bare CoSi2(111) slab whose topmost trilayer is Si–Co–Si, surface Co atom (bonded to 7 Si, and to O of the adsorbate; 0.6 Å below the adsorbate-free surface's top heavy atom) beside reacted H2O2 (split into OH (on Si) and OH (on Co and Si)), surface coverage 0.91 nm⁻² by r2SCAN+rVV10 (remark: other products may be lower) => shortest bond length Co-Si 2.28 Å, longest bond length Co-Si 2.36 Å, bond length Co-O (to the adsorbate) 2.11 Å
a free-standing (100) film of 6 cation layers cut from brookite (Pbca) TiO2, indexed on a 9.2 × 5.4 × 5.1 Å cell, at +2% biaxial strain, bare by r2SCAN+rVV10 (remark: not checked against measurements) => surface energy (mean of both faces, relative to the equally strained crystal) 1.20 J/m², magnitude of the difference between its faces' vacuum levels 0.00 eV
the gas-phase reaction Si(NEt2)4 → Si(NEt2)3 + NEt2 by a collision-limit estimate on ωB97M(2)//PBE0-D3(BJ) (remark: not checked against measurements) => log10 of an upper bound on the high-pressure rate constant in s⁻¹ (200 °C) -23.5, log10 of an upper bound on the high-pressure rate constant in s⁻¹ (300 °C) -15.6, log10 of an upper bound on the high-pressure rate constant in s⁻¹ (400 °C) -10.1
scandium trialuminide (Al3Sc) [Pm-3m], free-standing 0.71 nm thick (111) film, 3 atomic layers thick, top surface covered by an ordered nitrogen overlayer at 3.5 atoms nm⁻² by DFT-r2SCAN => height of N above the film's highest atom 0.70 Å, shortest distance from adsorbed N to Al 1.82 Å, shortest distance from adsorbed N to Sc 1.97 Å
wurtzite AlN with 8.33% Gd on the cation sublattice, fully relaxed, single Al44Gd4N48 SQS, single domain by r2SCAN+rVV10 (remark: not checked against measurements) => elastic constant C11 354 GPa, elastic constant C12 140 GPa, elastic constant C13 114 GPa, elastic constant C33 334 GPa, elastic constant C44 107 GPa
gas-phase dissociation AlH(OEt) → AlH + OEt by PBE0-D3(BJ)//ωB97X-D3(BJ) (remark: not checked against measurements; a structure keeps a stray imaginary mode) => bond dissociation energy at 0 K 3.36 eV
amorphous InGaZnO4, O atom (bonded to 3 In and 1 Zn at 1.98 to 2.16 Å), defect-free, quenched sample 1 by LAK on r2SCAN geometries (remark: such values missed their lab check; a learned potential made the glass) => quadrupole coupling C_Q of ¹⁷O -2.09 MHz
single gas-phase pair of neutral Co and W atoms, pair energy minus the sum of the isolated-atom energies, lowest state found by scalar-relativistic PBE0 (remark: not checked against measurements; lacks spin-orbit coupling, which matters here) => interaction energy (1.6 Å apart) 3.362 eV, interaction energy (1.8 Å apart) 0.357 eV, interaction energy (2 Å apart) -0.690 eV
amorphous Al2O3 with 7.2 OH per nm², C atom (in a molecule with no bond to the surface; bonded to 3 F and C) of intact adsorbed CF3COOH, coverage 0.90 per nm² by PBEsol ΔSCF on r2SCAN+rVV10 geometries (remark: its lab check passed, but had no case like this; one small patch, and a learned potential made the glass; the surface is metastable, as it has a lower form; at best metastable, as a reacted form is lower) => core-level C 1s binding energy (from the vacuum level of the adsorbate-free surface, calibrated to one measured line) 297.70 eV
SiH2Cl2(ads) → SiH2Cl(ads) + Cl(ads) on the W(110) surface by rev-vdW-DF2 (remark: this method missed its lab check; it probably has a faster way to split) => activation barrier from the adsorbed reactant 0.03 eV, energy of the transition state relative to the gas-phase reactant -2.71 eV
reaction MoCpN(CO)2* → MoCp(CO)2* + N* on Mo(110) by harmonic transition-state theory on r2SCAN+rVV10//rev-vdW-DF2 (remark: the same calculation in rev-vdW-DF2 missed its lab check on barriers; the saddle has no imaginary mode on a rigid slab) => log10 of the forward rate constant in s⁻¹ (200 °C) 3.6, log10 of the forward rate constant in s⁻¹ (300 °C) 5.3, log10 of the forward rate constant in s⁻¹ (400 °C) 6.6, log10 of the backward rate constant in s⁻¹ (300 °C, per site at unit coverages) 6.2
SiO2 on Si0.5Ge0.5(001) biaxially strained to the Si lattice constant, O atom (bonded to 2 Si at 1.61 to 1.67 Å with an angle of 134°; 3.0 Å from the defect's centre; 1.4 Å into the amorphous SiO2 from the interface) at a Si dangling bond (backed by two Si and one Ge, a centre of the Pb family) with B in place of the Si (charge -1; spin moment 1 μB; 1.1 Å into the Si0.5Ge0.5 from the interface) in a stack by DFT-HSE06 (remark: one small model of the interface; the alloy is an ordered stand-in) => intrinsic-atomic-orbital (IAO) charge of O (ground state) -0.91 e
disilicon dinitride oxide (Si2N2O) [Cmc2_1], V_Si–H_i center, charge -2, spin 1/2, about C1 symmetry, nucleus: N with 3 Si at 1.72 to 1.75 Å, 2.65 Å from the atom with the most spin by PBEsol on HSE06 geometries => isotropic ¹⁴N hyperfine coupling a 7.14 MHz, axial ¹⁴N hyperfine coupling b (A∥ = a + 2b) 5.14 MHz, quadrupole coupling eQVzz/h of ¹⁴N -1.64 MHz, net spin on the atom (in its Voronoi cell) 0.097 electrons
the gas-phase dissociative ionization e⁻ + AlCl3(NMe3) → AlCl3 + NMe3⁺ + 2 e⁻ by ωB97M-V//ωB97X-D3(BJ) (remark: not checked against measurements) => thermochemical threshold energy at 0 K 9.61 eV
H/O/TiN(111) with a full O layer on the next-layer N sites and an H:O ratio of 1:3, H sitting on O, reaction O-H* + MoOCl4 → O-MoOCl3* + HCl, at a gas pressure of 10 Pa, in a 0.93 nm² simulation cell by transition-state theory on rev-vdW-DF2//r2SCAN+rVV10 (remark: this method missed its lab check on sticking probabilities; a lower path may exist; includes a rearrangement of the surface; with estimated vibrations) => Arrhenius activation energy of the reaction from the adsorbed state (250 °C) 0.51 eV, log10 of the rate constant of the reaction from the adsorbed state in s⁻¹ (250 °C) 9.0
wurtzite AlN with Ca on 25% of the cation sites and Si on 25% of the cation sites, stress-free, one quasi-random Al24Ca12Si12N48 cell, lowest unconstrained path found for polarization reversal in 48 formula units by DFT-r2SCAN (remark: not checked against measurements; the path passes a structure below both polar states) => switching barrier 25.2 meV per formula unit
manganese impurity at the CSL Σ5 (210)[001] symmetric tilt boundary in fcc iridium, segregation site: most compressed Ir, boundary area per solute atom = 0.83 nm² by DFT-r2SCAN (remark: this method missed its lab check) => segregation energy from a substitutional site in bulk Ir (negative if bound) -0.04 eV
adsorbed TiI4 on Si-terminated C54-TiSi2(111) by detailed balance with unit sticking on rev-vdW-DF2 (remark: this method missed its lab check on binding energies; some starts fell apart, so it may be short-lived) => log10 of the desorption rate constant in s⁻¹ (200 °C) 2.2, log10 of the desorption rate constant in s⁻¹ (300 °C) 4.8, log10 of the desorption rate constant in s⁻¹ (400 °C) 6.5
amorphous In-Ga-Zn oxide (In:Ga:Zn = 3:2:1), O atom (bonded to 3 In and 1 Ga; 3.86 Å from the defect) at an O vacancy (charge +2; the missing O was bonded to 4 In; nearest metals In at 2.4 Å, In at 2.6 Å, In at 2.6 Å, In at 2.7 Å and Ga at 3.8 Å) by LAK on r2SCAN geometries (remark: such values missed their lab check; a learned potential made the glass) => quadrupole coupling C_Q of ¹⁷O -2.56 MHz
gas-phase reaction Sb(SiMe3)3 + HF → Sb(SiMe3)2F + SiHMe3 by CCSD(T)//PBE0-D3(BJ) (remark: not checked against measurements; the barrier from the reactants' complex may be much higher) => activation enthalpy at 298 K (one step, from separated reactants) 205.5 kJ/mol
second transition state in the aqueous cleavage of the Si-C bond of SiF3-CH3 (a cluster model of a low-k organosilicate) by OH⁻, 4 further explicit waters, etchant at 1 mol/L, associative path; at this point: Si-O forms by ωB97M-V/SMD//B3LYP-D4 => Si-C Wiberg bond order (bond to the leaving group) 0.74, intrinsic atomic orbital charge on the central Si 1.87 e, intrinsic atomic orbital charge on the leaving C -0.92 e, Si-O Wiberg bond order (forming bond) 0.16
gas-phase abstraction reaction of AlF3 with SiH3 to give AlF2 and SiH3F by ωB97X-D3(BJ) => reaction entropy at 298 K and 1 bar 9.3 J/(mol K), zero-point contribution to the reaction enthalpy 7.2 kJ/mol
β-gallium sesquioxide [C2/m], Zn_Ga, charge 0, spin 1/2, on the Ga site with 4 O at a mean 1.84 Å, about Cs symmetry, nucleus: Ga with 4 O at 1.83 to 1.87 Å, 4.43 Å from the atom with the most spin, mean of 2 alike by PBEsol on HSE06 geometries => quadrupole coupling eQVzz/h of ⁶⁹Ga -14.5 MHz, net spin on the atom (in its Voronoi cell) 0.000 electrons
the reaction Ti(cyclo[CCHCHCHCH])(N(CH3)2)3* → Ti(N(CH3)2)3* + cyclo[CCHCHCHCH]* on Si-terminated TiSi(210) (axes b < c < a) by harmonic transition-state theory on RPBE//rev-vdW-DF2 => log10 of the forward rate constant in s⁻¹ (200 °C) 2.8, log10 of the forward rate constant in s⁻¹ (300 °C) 4.4, log10 of the forward rate constant in s⁻¹ (400 °C) 5.5, log10 of the backward rate constant in s⁻¹ (300 °C, per site at unit coverages) 0.8